First-principles data

We ran r2SCAN meta-GGA on an O atom (bonded to 2 Hf at 2.07 to 2.25 Å and 2 Zr at 2.20 to 2.28 Å; 3.7 Å into the orthorhombic Hf0.5Zr0.5O2 from the electrode's outer plane that the polarization points towards) in a stack of orthorhombic-phase Hf0.5Zr0.5O2 with TiN(111) top and bottom electrodes and 5.6 O atoms added per nm² (remark: one small model of the interface; the oxide has a head-to-head domain wall) and found that its Bader charge of O (ground state) is -1.39 e.

We ran r2SCAN meta-GGA on Al at the Si position complexed with C at the Si position in low quartz (SiO2) (charge -1, atom: O with 1 C at 1.32 Å and 1 Al at 1.77 Å, 1.3 Å from the defect) and found that its Bader charge of O (ground state) is -1.39 e and its change in the Bader charge of O (from the perfect crystal) is 0.23 e.

When vanadium at the Al position in alpha-Al2O3 in R-3c, no. 167 (charge +2, atom: O with 1 V at 1.77 Å and 3 Al at 1.93 to 2.13 Å, 1.8 Å from the defect) is calculated with r2SCAN meta-GGA, the Bader charge of O (ground state) is -1.30 e and the change in the Bader charge of O (from the perfect crystal) is 0.37 e.

We ran r2SCAN meta-GGA on Al at the Ga position complexed with interstitial O in ZnGaInO4 in P2/m, no. 10 (Ga and Zn ordered in rows, charge -2, atom: O with 1 Ga at 1.87 Å, 3 Zn at 1.98 to 2.15 Å and 1 O at 2.42 Å, part of the defect) and found that its Bader charge of O (ground state) is -1.29 e.

When an O atom (in C6H15O3Si; bonded to C and Si) of the adsorbed product of the step O-H* + Si(OEt)4 → O-Si(OEt)3* + EtOH on surface-hydroxylated m-HfO2(-111) (2.3 OH_t and 2.3 OH_br per nm²) (surface coverage 0.76 nm⁻²) is calculated with r²SCAN on r²SCAN+rVV10 geometries (remark: the product may have lower forms), the Bader charge of O (ground state) is -1.38 e, the Bader charge of O (with the core hole, counting its charge) is -0.78 e and the adsorbate's gain of Bader electrons with the core hole (which overstates the charge transfer) is 0.15.

We ran r2SCAN meta-GGA on Cd at the Sn position in rutile SnO2 in P4_2/mnm, no. 136 (charge -2, atom: O with 2 Sn at 1.97 to 1.99 Å and 1 Cd at 2.24 Å, 2.2 Å from the defect) and found that its Bader charge of O (ground state) is -1.28 e and its change in the Bader charge of O (from the perfect crystal) is 0.01 e.

When an O atom (bonded to C, and to Cu of the surface; accepting an H bond from O) of intact adsorbed acetylacetone (enol) on clean (111) surface of copper (surface coverage 1.14 nm⁻²) is calculated with r²SCAN on r²SCAN+rVV10 geometries, the Bader charge of O (ground state) is -1.21 e, the Bader charge of O (with the core hole, counting its charge) is -0.77 e and the adsorbate's gain of Bader electrons with the core hole (which overstates the charge transfer) is 0.73.

We ran r2SCAN meta-GGA on an added O atom (bonded to 5 Ti at 2.12 to 2.22 Å; in the electrode's outer plane) at O on N's site (in the electrode's outer plane) in a stack of TiN(001)/HfO2(010)/TiN(001) heterostructure with HfO2 in the monoclinic phase (remark: one small model of the interface; the stack has a lower, rebuilt form) and found that its Bader charge of O (ground state) is -1.40 e.